1. HfZrSi2O8 (No. 119), neutral Zr_Si defect (site 1 of 2), 36-atom supercell, referenced to the pure elements: DFT-PBE formation energy 1.3 eV
2. Ge3Si5 (No. 160), neutral Si_Ge defect (site 3 of 3), 32-atom simulation cell, Si-rich chemical potentials: DFT-PBE formation energy 0.0 eV
3. BeCdSi2P4 (No. 82), neutral V_Cd defect, 32-atom supercell, referenced to the pure elements: SevenNet-0 (machine-learned potential) formation energy 1.7 eV
4. spinel Zn2SnO4, neutral V_Zn defect, 28-atom supercell, referenced to the pure elements: DFT-PBEsol formation energy 5.6 eV
5. Na6S5O (P31m), neutral S vacancy (site 2 of 3), 36-atom cell, from the pure elements: DFT (LDA) (remark: doubtful: it includes the strain energy of another functional's geometry) formation energy 0.8 eV
6. CoAl3 (No. 123), neutral V_Al defect (13-fold site), 32-atom simulation cell, Co-rich chemical potentials: WC (remark: doubtful: it includes the strain energy of another functional's geometry) formation energy 1.8 eV
7. Ge (Ia-3), neutral Ge vacancy, 32-atom cell, from the pure elements: GFN1-xTB (tight binding) formation energy 0.7 eV; vs experiment: Ge (Fd-3m): vacancy formation energy = 192.9 kJ/mol, or 1.999 eV
8. SnGe (No. 156), neutral V_Ge defect (site 2 of 3), 24-atom simulation cell, Ge-rich chemical potentials: DFT-r2SCAN (remark: doubtful) formation energy 0.9 eV
9. MoSSe (No. 187), neutral V_S defect, 24-atom supercell, referenced to the pure elements: rev-vdW-DF2 formation energy 3.5 eV
10. PtNiSi2 (No. 26), neutral Pt_i defect, 32-atom supercell, referenced to the pure elements: PET-OMat-S (machine-learned potential) formation energy 0.4 eV
11. SnSiGeO6 (No. 1), neutral V_O defect (site 5 of 6), 27-atom supercell, referenced to the pure elements: DFT-r2SCAN formation energy 2.9 eV
12. SnMoS2Se2 (No. 156), neutral Se_Sn defect (next to 6 Se), 36-atom supercell, referenced to the pure elements: PET-MAD-S 1.6 (machine-learned potential) (remark: doubtful: it includes the strain energy of another functional's geometry) formation energy 1.1 eV
13. TiZrN2 (No. 123), neutral V_Ti defect, 32-atom supercell, referenced to the pure elements: DFT-PBEsol (remark: doubtful: it includes the strain energy of another functional's geometry) formation energy 3.3 eV
14. Y2TeSe (No. 166), neutral V_Se defect, 28-atom supercell, referenced to the pure elements: DFT-PBEsol formation energy 4.3 eV
15. NaAlTe2 (No. 38), neutral Al_Na defect, 36-atom supercell, referenced to the pure elements: PBE+D3(BJ) formation energy 0.4 eV
16. GaAl3O6 (Cm), neutral Al vacancy (site 1 of 3), 30-atom cell, from the pure elements: DFT-PBE formation energy 11.8 eV
17. Nb2WMoSe8 (No. 25), neutral V_Nb defect (site 2 of 2), 24-atom supercell, referenced to the pure elements: PET-OMat-S (machine-learned potential) (remark: doubtful: it includes the strain energy of another functional's geometry) formation energy 5.0 eV
18. Ti3IrSi4 (No. 26), neutral V_Ti defect (site 3 of 3), 32-atom supercell, referenced to the pure elements: DFT-PBE formation energy 2.0 eV
19. RbAuIBr2 (No. 2), neutral Rb_i defect, 30-atom supercell, referenced to the pure elements: PET-MAD-S 1.6 (machine-learned potential) (remark: doubtful) formation energy -2.5 eV
20. Si3GeO8 (No. 5), neutral Ge_Si defect (site 1 of 2), 24-atom supercell, referenced to the pure elements: RPBE (remark: doubtful: it includes the strain energy of another functional's geometry) formation energy 3.3 eV
21. WMo3C4 (Pmm2), neutral Mo vacancy (site 1 of 2), 32-atom cell, from the pure elements: DFT-PBE formation energy 6.0 eV
22. VW2N3 (No. 187), neutral W_V defect, 24-atom supercell, referenced to the pure elements: DFT-r2SCAN (remark: doubtful: it includes the strain energy of another functional's geometry) formation energy 2.6 eV
23. hexagonal perovskite RbNiCl3, neutral V_Rb defect, 30-atom supercell, referenced to the pure elements: DFT-PBE (remark: doubtful: it includes the strain energy of another functional's geometry) formation energy 4.2 eV
24. Pb2STe (No. 166), neutral Te_Pb defect, 28-atom supercell, referenced to the pure elements: PET-MAD-S 1.6 (machine-learned potential) formation energy 2.1 eV
25. MnVO4 (No. 65), neutral Mn_V defect, 24-atom supercell, referenced to the pure elements: DFT (LDA) (remark: doubtful: it includes the strain energy of another functional's geometry) formation energy 2.7 eV
26. NbWSTe3 (P3m1), neutral W-on-Te antisite (site 1 of 3), 24-atom cell, from the pure elements: PET-OMAD-S (machine-learned potential) (remark: doubtful: it includes the strain energy of another functional's geometry) formation energy 3.9 eV
27. Ge3Si (No. 166), neutral Si_Ge defect (site 1 of 3), 72-atom simulation cell, Si-rich chemical potentials: DFT-r2SCAN (remark: doubtful: it includes the strain energy of another functional's geometry) formation energy 0.1 eV
28. Pb3SSe2 (No. 71), neutral V_Se defect, 30-atom supercell, referenced to the pure elements: optB88-vdW formation energy 2.3 eV
29. Ga2AlAs2Sb (P3m1), neutral Al interstitial, 24-atom cell, from the pure elements: PET-MAD-S 1.6 (machine-learned potential) formation energy 2.2 eV
30. CdMg4SeTe4 (No. 166), neutral V_Te defect (next to 3 Cd and 3 Mg), 30-atom supercell, referenced to the pure elements: rev-vdW-DF2 (remark: doubtful: it includes the strain energy of another functional's geometry) formation energy 1.8 eV
31. Li (Im-3m), neutral Li vacancy, 54-atom cell, from the pure elements: PET-OMat-S (machine-learned potential) formation energy 0.5 eV; vs experiment: Li (Im-3m): vacancy formation energy = 0.48 eV (high end of differing experimental values)
32. AgInTe2 (I-42d), neutral Te vacancy, 32-atom cell, from the pure elements: DFT-PBE formation energy 1.7 eV